{"formula": "InGaTe2", "sg": "P2/m", "case": "neutral O interstitial, 24-atom cell", "xc": "DFT (r2SCAN)", "electronic density of states near the Fermi level (within about 0.4 eV) [states/eV per atom]": 0.378}
{"formula": "WSiGe", "sg": "Pmmn", "case": "(010) surface, 16.0 Å film", "xc": "DFT (PBE)", "remark": "doubtful: it includes the strain energy of another functional's geometry", "surface formation energy [J/m²]": 1.90}
{"formula": "W2GeSi3", "sg": "Aem2", "xc": "DFT (PBEsol)", "remark": "doubtful: it includes the strain energy of another functional's geometry", "formation energy per atom [eV atom⁻¹]": -0.29}
{"formula": "t-ZrO2(100) surface", "case": "9.0 Å film", "xc": "rigid-ion Morse (force field)", "remark": "doubtful", "surface formation energy [J/m²]": 2.47, "experimental value": "ZrO2 (tetragonal, P42/nmc): mean surface energy 0.9 J/m² (nanostructure, surface enthalpy, nanocrystalline samples, area from XRD crystallite size, oxide melt solution calorimetry)"}
{"formula": "rock-salt TiC", "case": "substitutional Mo on the Ti site, 1 in 16", "xc": "revTPSS", "remark": "doubtful: it includes the strain energy of another functional's geometry", "substitution energy E_sub [eV]": 1.31}
{"formula": "Ti2GeO6", "sg": "C222", "xc": "DFT (PBEsol)", "average distance between Ge and its 4 nearest neighbours [angstrom]": 1.743}
{"formula": "cotunnite-type CaH2(010) surface", "sg": "Pnma", "case": "3.5 Å film", "xc": "DFT (PBEsol)", "conduction band minimum below the vacuum level [eV]": 1.87}
{"formula": "Ge2Sb4SeTe7", "sg": "Cm", "case": "sheet, 1 layer", "xc": "optB88-vdW", "remark": "doubtful: it includes the strain energy of another functional's geometry", "formation energy per atom [eV atom⁻¹]": -0.06}
{"formula": "Ta2O5", "sg": "Cmmm", "case": "Nb substituting for Ta, 1 in 8", "xc": "DFT (PBEsol)", "substitution energy E_sub [eV]": 0.55}
{"formula": "SiO2", "sg": "Pna21", "case": "neutral Li interstitial, 24-atom cell", "xc": "DFT (PBE)", "maximum change in position of a host atom [angstrom]": 0.237}
{"formula": "Al", "case": "film with its surfaces parallel to the (311) planes, about 11 Å thick, with Ti for the outermost Al", "xc": "RPBE", "theoretical VBM–CBM gap [eV]": 0.00}
{"formula": "hcp Ru(0001) surface", "case": "17.2 Å film", "xc": "r²SCAN+rVV10", "surface formation energy [J/m²]": 3.19}
{"formula": "YSc2N3 (yttrium scandium nitride)", "sg": "C2/m", "xc": "DFT (r2SCAN)", "formation energy per atom [eV atom⁻¹]": -2.07}
{"formula": "LiAlO2 (lithium aluminum oxide)", "sg": "P41212", "case": "(001)-oriented surface, 7.9 Å film", "xc": "DFT (PBE)", "valence band maximum below the vacuum level [eV]": 6.27}
{"formula": "Pt-Zn-Sn compound PtZnSn2", "sg": "P-3m1", "xc": "DFT (PBE)", "formation energy per atom [eV atom⁻¹]": -0.32}
{"formula": "GeSiN2O", "sg": "Cm", "case": "substitutional In on the Si site, 1 in 6", "xc": "vdW-DF-C09", "net spin magnetisation per cell [μB]": 1, "largest single-site spin moment (m_max) [μB]": 0.202}
{"formula": "Ca3CdO4 (calcium cadmium oxide)", "sg": "P4/mmm", "case": "(110)-oriented surface, 9.5 Å film", "xc": "DFT (r2SCAN)", "valence band maximum below the vacuum level [eV]": 4.26}
{"formula": "ZnSiH6", "sg": "Imma", "case": "neutral missing Si atom, 32-atom cell", "xc": "B3LYP", "theoretical widest band gap in the vicinity of the Fermi level [eV]": 2.945, "theoretical E_gap (HOMO-LUMO) [eV]": 2.945}
{"formula": "ZrTiGe2Si2", "sg": "C2", "xc": "PET-MAD-S 1.6 (machine-learned potential)", "formation energy per atom [eV atom⁻¹]": -0.45}
{"formula": "Li3AlGa2O6 (lithium aluminum gallium oxide)", "sg": "C2/m", "xc": "PBE+D3", "remark": "doubtful", "directional harmonic mean hole mass ⟨1/m_h*⟩⁻¹ [m_0]": 0.827}
{"formula": "Ag-Co-Sn compound Ag2CoSn", "sg": "F-43m", "case": "(110)-oriented surface, 6.7 Å film", "xc": "DFT (PBEsol)", "net spin moment [μB/atom]": 0.26}
{"formula": "CdZn7S8 (cadmium zinc sulfide)", "sg": "P3m1", "xc": "r²SCANh", "theoretical widest band gap in the vicinity of the Fermi level [eV]": 2.795, "theoretical E_gap (HOMO-LUMO) [eV]": 2.795}
{"formula": "Zn4S2SeTe", "sg": "Pm", "xc": "DFT (PBEsol)", "directional harmonic mean hole mass ⟨1/m_h*⟩⁻¹ [m_0]": 0.274}
{"formula": "Ga2NAs", "sg": "Pmn21", "xc": "SevenNet-l3i5 (machine-learned potential)", "formation energy per atom [eV atom⁻¹]": -0.10}